First-principles data

Task: estimate the ωB97X-D3(BJ) result for gaseous InH3(SMe2)⁻ (doublet, in loosely held pieces, anion of: (dimethyl sulfide)trihydridoindium).
Answer: shortest In-H distance 1.773 Å and In-S distance 2.501 Å

Task: estimate the ωB97X-D3(BJ) result for gaseous InH3(NHMe2)⁻ (doublet, in loosely held pieces, anion of: (dimethylamine)trihydridoindium) (remark: the ion is at best metastable).
Answer: shortest In-H distance 1.781 Å and In-N distance 3.934 Å

Q: What does ωB97X-D3(BJ) give for gaseous InH2(NEt2) (name: (diethylamido)dihydridoindium)?
A: The shortest In-H distance (center to ligand) is 1.709 Å, the longest In-H distance (center to ligand) is 1.719 Å, the In-N distance is 2.014 Å, the H-In-H angle is 127 degrees, the smallest H-In-N angle is 111 degrees and the largest H-In-N angle is 122 degrees.

Task: estimate the ωB97X-D3(BJ) result for gaseous InH3(OH2)⁺ (doublet, in loosely held pieces, cation of: aquatrihydridoindium).
Answer: shortest In-H distance 1.668 Å and In-O distance 2.274 Å